{"compound": "Ni7Al2O10", "space_group": "Pmma, No. 51", "method": "r2SCAN+U", "G [GPa]": 109, "tensile modulus [GPa]": 279}